an isolated pair of neutral Re and Tl atoms, lowest electronic state found, the interaction energy over the bare nuclei's repulsion; scalar-relativistic r2SCAN (remark: not checked against measurements; lacks spin-orbit coupling, which matters here); screening function (2 Å apart) 8.72e-05; screening function (2.2 Å apart) 1.64e-05; screening function (2.4 Å apart) -1.82e-05; screening function (2.6 Å apart) -3.76e-05
isolated neutral Hf–Hg diatomic system, lowest electronic state found, the interaction energy over the bare nuclei's repulsion; scalar-relativistic r2SCAN (remark: not checked against measurements; lacks spin-orbit coupling, which matters here); screening function (1.1 Å apart) 0.00262; screening function (1.2 Å apart) 0.00184; screening function (1.3 Å apart) 0.00130; screening function (1.4 Å apart) 0.000923; screening function (1.5 Å apart) 0.000659; screening function (1.6 Å apart) 0.000472